{"formula": "4H-silicon carbide", "sg": "P6_3mc", "case": "complex of Be substituting for Si and B substituting for C, 4H polytype, charge 0, spin 1/2, on the hexagonal site of Si and the quasi-cubic site of C, about Cs symmetry, nucleus: Be with 3 C at 1.77 to 1.82 Å, part of the defect, 2.44 Å from the atom with the most spin", "xc": "HSE06", "remark": "this charge is never the stable one; probably depends on the cell's size", "isotropic part of the beryllium-9 hyperfine coupling tensor [MHz]": 1.93, "axial hyperfine constant (A∥ − a_iso)/2 of the ⁹Be nucleus [MHz]": -0.67, "beryllium-9 nuclear quadrupole coupling constant (NQCC) [MHz]": 2.07, "quadrupolar asymmetry parameter η_Q": 0.27, "Voronoi spin population of the atom [electrons]": 0.014, "site-projected net spin of s character (PAW sphere) [electrons]": -0.001}